Simulation summary

HfBa2Se4 [No. 139]
functional: r²SCAN+rVV10
density: 5.93 g/cm³
energy above competing phases: 40 meV/atom
cohesive energy: 5.18 eV/atom

Ga5CoNb [No. 123]
functional: BEEF-vdW
density: 7.45 g/cm³
states at Fermi level: 0.42 per eV per atom